DFT results

* Si₂₈B₆P₄O₇₅ model of BPSG with three B and two P for every 14 Si, one Ar atom: transition-state theory on r2SCAN+rVV10 (remark: not checked against measurements; the glass is a bond-switching model; uncertain by an order of magnitude or more; a real film may be far more permeable) log10 of the permeability coefficient in mol/(m·s·Pa) at infinite dilution and 25 °C, median over 5 simulation cells -30.9, log10 of the permeability coefficient in mol/(m·s·Pa) at infinite dilution and 200 °C, median over 5 simulation cells -24.6, log10 of the permeability coefficient in mol/(m·s·Pa) at infinite dilution and 400 °C, median over 5 simulation cells -21.4, log10 of the permeability coefficient in mol/(m·s·Pa) at infinite dilution and 900 °C, median over 5 simulation cells -18.2
* densified form of amorphous SiO₂, one Ne atom, at one cell's bottleneck, in a ring of 8 Si and 8 O atoms, centred 2 Å from the nearest atom of the undisturbed glass, closest contact Ne to O 2.31 Å: transition-state theory on r2SCAN+rVV10 (remark: not checked against measurements; the glass is a bond-switching model; uncertain by an order of magnitude or more; a real film may be far more permeable) log10 permeability coefficient (mol m⁻¹ s⁻¹ Pa⁻¹) for that cell at 25 °C, dilute gas -22.3, log10 permeability coefficient (mol m⁻¹ s⁻¹ Pa⁻¹) for that cell at 200 °C, dilute gas -19.1, log10 permeability coefficient (mol m⁻¹ s⁻¹ Pa⁻¹) for that cell at 400 °C, dilute gas -17.6, log10 permeability coefficient (mol m⁻¹ s⁻¹ Pa⁻¹) for that cell at 900 °C, dilute gas -15.9
* methyl-terminated OSG (SiCOH) with Me/Si ≈ 0.33 (Si₃₀C₁₀O₅₅H₃₀ cell), one H2O molecule, at one cell's bottleneck, in a ring of 13 Si and 13 O atoms, centred 1.35 Å from the nearest atom of the undisturbed glass, closest contact H to O 1.80 Å: transition-state theory on r2SCAN+rVV10 (remark: not checked against measurements; the glass is a bond-switching model; may hold only below about 10^4 Pa; one of the path's saddles is unconfirmed, so the barrier may be too low; a lower path may be missing; uncertain by an order of magnitude or more; a real film may be far more permeable) log10 permeability coefficient (mol m⁻¹ s⁻¹ Pa⁻¹) for that cell at 25 °C, dilute gas -15.6
* fluorosilicate glass (SiOF) with 7% F (modelled as Si36F8O68), one Ar atom, at one cell's bottleneck, in a ring of 8 Si and 8 O atoms, centred 1.76 Å from the nearest atom of the undisturbed glass, closest contact Ar to F 2.62 Å: transition-state theory on r2SCAN+rVV10 (remark: not checked against measurements; the glass is a bond-switching model; uncertain by an order of magnitude or more; a real film may be far more permeable) log10 permeability coefficient (mol m⁻¹ s⁻¹ Pa⁻¹) for that cell at 200 °C, dilute gas -24.3, log10 permeability coefficient (mol m⁻¹ s⁻¹ Pa⁻¹) for that cell at 400 °C, dilute gas -21.3, log10 permeability coefficient (mol m⁻¹ s⁻¹ Pa⁻¹) for that cell at 900 °C, dilute gas -18.2
* porous organosilicate glass (SiCOH) with two methyl groups to three Si (modelled as Si27C18O45H54), one CO molecule, at one cell's bottleneck, centred 2.83 Å from the nearest atom of the undisturbed glass, closest contact C to H 2.77 Å: transition-state theory on r2SCAN+rVV10 (remark: not checked against measurements; the glass is a bond-switching model; the top is approximate, as no saddle converged; uncertain by an order of magnitude or more; a real film may be far more permeable) log10 permeability coefficient (mol m⁻¹ s⁻¹ Pa⁻¹) for that cell at 25 °C, dilute gas -11.5, log10 permeability coefficient (mol m⁻¹ s⁻¹ Pa⁻¹) for that cell at 200 °C, dilute gas -12.1, log10 permeability coefficient (mol m⁻¹ s⁻¹ Pa⁻¹) for that cell at 400 °C, dilute gas -12.3
* Nb₂O₅ (amorphous), one H2 molecule, at one cell's bottleneck, in a ring of 6 Nb and 6 O atoms, centred 2.01 Å from the nearest atom of the undisturbed glass, closest contact H to O 2.27 Å: transition-state theory on r2SCAN+rVV10 (remark: not checked against measurements; a learned potential made the glass; bonds of the glass change; uncertain by an order of magnitude or more; a real film may be far more permeable) log10 permeability coefficient (mol m⁻¹ s⁻¹ Pa⁻¹) for that cell at 25 °C, dilute gas -17.2, log10 permeability coefficient (mol m⁻¹ s⁻¹ Pa⁻¹) for that cell at 200 °C, dilute gas -15.6, log10 permeability coefficient (mol m⁻¹ s⁻¹ Pa⁻¹) for that cell at 400 °C, dilute gas -14.7
* non-crystalline SiC hydrogenated to 42 at.% H (cell formula Si₄₀C₄₄H₆₀), one HF molecule: transition-state theory on r2SCAN+rVV10 (remark: not checked against measurements; the glass is a bond-switching model; may hold only below about 10^4 Pa; uncertain by an order of magnitude or more; a real film may be far more permeable) log10 of the permeability coefficient in mol/(m·s·Pa) at infinite dilution and 25 °C, median over 5 simulation cells -27.0
* OSG (SiCOH) with a Si-CH₂-Si to Si-O-Si ratio of 1:3 (Si₃₂C₁₆O₄₈H₃₂ cell), one Kr atom: transition-state theory on r2SCAN on r2SCAN+rVV10 geometries (remark: not checked against measurements; the glass is a bond-switching model; uncertain by an order of magnitude or more; a real film may be far more permeable) log10 of the permeability coefficient in mol/(m·s·Pa) at infinite dilution and 200 °C, median over 5 simulation cells -26.8, log10 of the permeability coefficient in mol/(m·s·Pa) at infinite dilution and 400 °C, median over 5 simulation cells -23.1
* P2O5-SiO2 glass with an atomic ratio Si:P of 8:1 (model composition Si₃₂P₄O₇₄), one HCl molecule: transition-state theory on rev-vdW-DF2 on r2SCAN+rVV10 geometries (remark: not checked against measurements; the glass is a bond-switching model; may hold only below about 10^5 Pa; for the intact gas, which may also react with the glass; uncertain by an order of magnitude or more; a real film may be far more permeable; in some cells a lower path may be missing) log10 of the permeability coefficient in mol/(m·s·Pa) at infinite dilution and 25 °C, median over 5 simulation cells -36.4
* OH-containing amorphous SiO₂ (OH/Si molar ratio 1/6, cell composition Si₃₆O₇₅H₆), one CO2 molecule, at one cell's bottleneck, in a ring of 10 Si and 10 O atoms, centred 2.44 Å from the nearest atom of the undisturbed glass, closest contact C to O 2.59 Å: transition-state theory on r2SCAN+rVV10 (remark: not checked against measurements; the glass is a bond-switching model; may hold only below about 10^4 Pa; uncertain by an order of magnitude or more; a real film may be far more permeable) log10 permeability coefficient (mol m⁻¹ s⁻¹ Pa⁻¹) for that cell at 25 °C, dilute gas -20.0
* amorphous SiN:H containing 20 at.% hydrogen (modeled as Si₄₄N₆₂H₂₆), one N2 molecule: transition-state theory on rev-vdW-DF2 on r2SCAN+rVV10 geometries (remark: not checked against measurements; the glass is a bond-switching model; for the intact gas, which may also react with the glass; uncertain by an order of magnitude or more; a real film may be far more permeable) log10 of the permeability coefficient in mol/(m·s·Pa) at infinite dilution and 25 °C, median over 5 simulation cells -63.8, log10 of the permeability coefficient in mol/(m·s·Pa) at infinite dilution and 200 °C, median over 5 simulation cells -46.0, log10 of the permeability coefficient in mol/(m·s·Pa) at infinite dilution and 400 °C, median over 5 simulation cells -36.9
* amorphous Al2SiO5, one H2O molecule: transition-state theory on rev-vdW-DF2 on r2SCAN+rVV10 geometries (remark: not checked against measurements; a learned potential made the glass; for the intact gas, which may also react with the glass; uncertain by an order of magnitude or more; a real film may be far more permeable; in some cells a lower path may be missing, or one of the path's saddles is unconfirmed, so the barrier may be too low) log10 of the permeability coefficient in mol/(m·s·Pa) at infinite dilution and 200 °C, median over 5 simulation cells -27.4, log10 of the permeability coefficient in mol/(m·s·Pa) at infinite dilution and 400 °C, median over 5 simulation cells -24.1, log10 of the permeability coefficient in mol/(m·s·Pa) at infinite dilution and 900 °C, median over 5 simulation cells -20.7
* organosilicate glass (SiCOH) with one methyl group to each Si (modelled as Si22C22O33H66), one Xe atom, at one cell's bottleneck, centred 1.88 Å from the nearest atom of the undisturbed glass, closest contact Xe to H 2.90 Å: transition-state theory on r2SCAN+rVV10 (remark: not checked against measurements; the glass is a bond-switching model; what the saddle joins is unconfirmed; the barrier is only a lower bound for its path; one of the path's saddles is unconfirmed, so the barrier may be too low; uncertain by an order of magnitude or more; a real film may be far more permeable) log10 permeability coefficient (mol m⁻¹ s⁻¹ Pa⁻¹) for that cell at 25 °C, dilute gas -21.7, log10 permeability coefficient (mol m⁻¹ s⁻¹ Pa⁻¹) for that cell at 200 °C, dilute gas -18.9, log10 permeability coefficient (mol m⁻¹ s⁻¹ Pa⁻¹) for that cell at 400 °C, dilute gas -17.4
* amorphous silicon oxycarbide with 9% C and no H (modelled as Si42C10O64), one Cl2 molecule: transition-state theory on rev-vdW-DF2 on r2SCAN+rVV10 geometries (remark: not checked against measurements; the glass is a bond-switching model; for the intact gas, which may also react with the glass; may be too low, as a cell with no path isn't counted; uncertain by an order of magnitude or more; a real film may be far more permeable; in some cells the top is approximate, as no saddle converged) log10 of the permeability coefficient in mol/(m·s·Pa) at infinite dilution and 200 °C, median over 4 simulation cells -26.8, log10 of the permeability coefficient in mol/(m·s·Pa) at infinite dilution and 400 °C, median over 4 simulation cells -23.6, log10 of the permeability coefficient in mol/(m·s·Pa) at infinite dilution and 900 °C, median over 4 simulation cells -20.1
* amorphous SiCN:H with a hydrogen content of 39 at.% (simulation cell Si₃₆N₂₂C₂₈H₅₄), one CH4 molecule, at one cell's bottleneck, centred 2.11 Å from the nearest atom of the undisturbed glass, closest contact H to H 1.95 Å: transition-state theory on r2SCAN+rVV10 (remark: not checked against measurements; the glass is a bond-switching model; uncertain by an order of magnitude or more; a real film may be far more permeable) log10 permeability coefficient (mol m⁻¹ s⁻¹ Pa⁻¹) for that cell at 25 °C, dilute gas -19.0, log10 permeability coefficient (mol m⁻¹ s⁻¹ Pa⁻¹) for that cell at 200 °C, dilute gas -17.2, log10 permeability coefficient (mol m⁻¹ s⁻¹ Pa⁻¹) for that cell at 400 °C, dilute gas -16.2
* hydrogenated a-Si containing 10 atomic percent hydrogen (represented by H₁₂Si₁₀₈), one NH3 molecule, at one cell's bottleneck, in a ring of 17 Si atoms, centred 0.81 Å from the nearest atom of the undisturbed glass, closest contact H to H 1.64 Å: transition-state theory on r2SCAN+rVV10 (remark: not checked against measurements; a learned potential made the glass; for the intact gas, which may also react with the glass; uncertain by an order of magnitude or more; a real film may be far more permeable) log10 permeability coefficient (mol m⁻¹ s⁻¹ Pa⁻¹) for that cell at 200 °C, dilute gas -28.2, log10 permeability coefficient (mol m⁻¹ s⁻¹ Pa⁻¹) for that cell at 400 °C, dilute gas -24.5
* SiOₓ glass (x = 1.5, simulated as Si₄₄O₆₆), one H2O molecule, at one cell's bottleneck, in a ring of 6 Si and 6 O atoms, centred 2.13 Å from the nearest atom of the undisturbed glass, closest contact H to O 1.79 Å: transition-state theory on r2SCAN+rVV10 (remark: not checked against measurements; the glass is a bond-switching model; uncertain by an order of magnitude or more; a real film may be far more permeable) log10 permeability coefficient (mol m⁻¹ s⁻¹ Pa⁻¹) for that cell at 200 °C, dilute gas -23.4, log10 permeability coefficient (mol m⁻¹ s⁻¹ Pa⁻¹) for that cell at 400 °C, dilute gas -21.0, log10 permeability coefficient (mol m⁻¹ s⁻¹ Pa⁻¹) for that cell at 900 °C, dilute gas -18.4
* amorphous ZrO2, one N2 molecule, at one cell's bottleneck, in a ring of 5 Zr and 5 O atoms, centred 1.2 Å from the nearest atom of the undisturbed glass, closest contact N to O 2.25 Å: transition-state theory on r2SCAN+rVV10 (remark: not checked against measurements; a learned potential made the glass; bonds of the glass change; for the intact gas, which may also react with the glass; a lower path may be missing; uncertain by an order of magnitude or more; a real film may be far more permeable) log10 permeability coefficient (mol m⁻¹ s⁻¹ Pa⁻¹) for that cell at 25 °C, dilute gas -95.6, log10 permeability coefficient (mol m⁻¹ s⁻¹ Pa⁻¹) for that cell at 200 °C, dilute gas -66.0, log10 permeability coefficient (mol m⁻¹ s⁻¹ Pa⁻¹) for that cell at 400 °C, dilute gas -51.0
* Si₄O₅N₂ (amorphous), one HCl molecule, at one cell's bottleneck, in a ring of 7 Si, 1 N and 6 O atoms, centred 2.02 Å from the nearest atom of the undisturbed glass, closest contact H to O 2.05 Å: transition-state theory on r2SCAN+rVV10 (remark: not checked against measurements; a learned potential made the glass; for the intact gas, which may also react with the glass; uncertain by an order of magnitude or more; a real film may be far more permeable) log10 permeability coefficient (mol m⁻¹ s⁻¹ Pa⁻¹) for that cell at 25 °C, dilute gas -65.0, log10 permeability coefficient (mol m⁻¹ s⁻¹ Pa⁻¹) for that cell at 200 °C, dilute gas -46.8, log10 permeability coefficient (mol m⁻¹ s⁻¹ Pa⁻¹) for that cell at 400 °C, dilute gas -37.6, log10 permeability coefficient (mol m⁻¹ s⁻¹ Pa⁻¹) for that cell at 900 °C, dilute gas -28.1
* H-containing amorphous SiOCN (11 at.% H, simulated as Si₄₀O₄₀N₁₈C₁₀H₁₄), one triplet O2 molecule: transition-state theory on rev-vdW-DF2 on r2SCAN+rVV10 geometries (remark: not checked against measurements; the glass is a bond-switching model; the search can miss sites where the gas takes an electron or reacts; uncertain by an order of magnitude or more; a real film may be far more permeable; in some cells the barrier is only a lower bound for its path) log10 of the permeability coefficient in mol/(m·s·Pa) at infinite dilution and 25 °C, median over 5 simulation cells -25.4, log10 of the permeability coefficient in mol/(m·s·Pa) at infinite dilution and 200 °C, median over 5 simulation cells -21.5, log10 of the permeability coefficient in mol/(m·s·Pa) at infinite dilution and 400 °C, median over 5 simulation cells -19.4
* hydrogenated amorphous carbon (a-C:H) with 36% H (modelled as C96H54), one triplet O2 molecule, at one cell's bottleneck, in a ring of 26 C atoms, centred 1.43 Å from the nearest atom of the undisturbed glass, closest contact O to H 1.70 Å: transition-state theory on r2SCAN+rVV10 (remark: not checked against measurements; the glass is a bond-switching model; the search can miss sites where the gas takes an electron or reacts; may hold only below about 10^5 Pa; uncertain by an order of magnitude or more; a real film may be far more permeable) log10 permeability coefficient (mol m⁻¹ s⁻¹ Pa⁻¹) for that cell at 25 °C, dilute gas -44.2
* Ta₂O₅ (amorphous), one H2O molecule, at one cell's bottleneck, centred 1.58 Å from the nearest atom of the undisturbed glass, closest contact H to O 1.45 Å: transition-state theory on r2SCAN+rVV10 (remark: not checked against measurements; a learned potential made the glass; bonds of the glass change; may hold only below about 10^-4 Pa; for the intact gas, which may also react with the glass; the gas reacts beyond the saddle; one of the path's saddles is unconfirmed, so the barrier may be too low; a lower path may be missing; uncertain by an order of magnitude or more; a real film may be far more permeable) log10 permeability coefficient (mol m⁻¹ s⁻¹ Pa⁻¹) for that cell at 25 °C, dilute gas -42.9
* amorphous SiBCN with 8% H (modelled as Si28B24N54C8H10), one He atom, at one cell's bottleneck, in a ring of 5 Si, 2 B and 7 N atoms, centred 1.64 Å from the nearest atom of the undisturbed glass, closest contact He to H 1.75 Å: transition-state theory on r2SCAN+rVV10 (remark: not checked against measurements; the glass is a bond-switching model; uncertain by an order of magnitude or more; a real film may be far more permeable) log10 permeability coefficient (mol m⁻¹ s⁻¹ Pa⁻¹) for that cell at 25 °C, dilute gas -18.0, log10 permeability coefficient (mol m⁻¹ s⁻¹ Pa⁻¹) for that cell at 200 °C, dilute gas -16.2, log10 permeability coefficient (mol m⁻¹ s⁻¹ Pa⁻¹) for that cell at 400 °C, dilute gas -15.3
* B-doped silica glass with B/Si = 4/15 (simulated as Si₃₀B₈O₇₂), one Ar atom, at one cell's bottleneck, in a ring of 8 Si, 3 B and 11 O atoms, centred 1.92 Å from the nearest atom of the undisturbed glass, closest contact Ar to O 2.67 Å: transition-state theory on r2SCAN+rVV10 (remark: not checked against measurements; the glass is a bond-switching model; may hold only below about 10^5 Pa; uncertain by an order of magnitude or more; a real film may be far more permeable) log10 permeability coefficient (mol m⁻¹ s⁻¹ Pa⁻¹) for that cell at 25 °C, dilute gas -29.3
* Al₃O₃N (amorphous), one Ar atom: transition-state theory on rev-vdW-DF2 on r2SCAN+rVV10 geometries (remark: not checked against measurements; a learned potential made the glass; uncertain by an order of magnitude or more; a real film may be far more permeable; in some cells one of the path's saddles is unconfirmed, so the barrier may be too low, or a lower path may be missing) log10 of the permeability coefficient in mol/(m·s·Pa) at infinite dilution and 25 °C, median over 5 simulation cells -107.6, log10 of the permeability coefficient in mol/(m·s·Pa) at infinite dilution and 200 °C, median over 5 simulation cells -73.2, log10 of the permeability coefficient in mol/(m·s·Pa) at infinite dilution and 400 °C, median over 5 simulation cells -55.7
* amorphous SiCN:H with a hydrogen content of 21 at.% (simulation cell Si₄₆N₃₂C₂₆H₂₈), one Ar atom, at one cell's bottleneck, in a ring of 9 Si, 4 C and 5 N atoms, centred 1.34 Å from the nearest atom of the undisturbed glass, closest contact Ar to H 2.05 Å: transition-state theory on r2SCAN+rVV10 (remark: not checked against measurements; the glass is a bond-switching model; uncertain by an order of magnitude or more; a real film may be far more permeable) log10 permeability coefficient (mol m⁻¹ s⁻¹ Pa⁻¹) for that cell at 25 °C, dilute gas -59.7, log10 permeability coefficient (mol m⁻¹ s⁻¹ Pa⁻¹) for that cell at 200 °C, dilute gas -42.9, log10 permeability coefficient (mol m⁻¹ s⁻¹ Pa⁻¹) for that cell at 400 °C, dilute gas -34.4